Calculated properties

Crystal & Symmetry & Method & E$_{ad}$ (intact H$_{2}$O, r2SCAN) [eV] \\
\hline
Hf$_{9}$Si$_{8}$N$_{16}$(0001) slab & P-31m & DFT-r2SCAN & -0.22 \\
GaTa$_{2}$C MAX phase(0001) slab & - & DFT-r2SCAN & -0.77 \\